DFT results

Ba2Ag (P-3m1) by TM (remark: doubtful) -> mean Fermi velocity 3.027 10⁵ m/s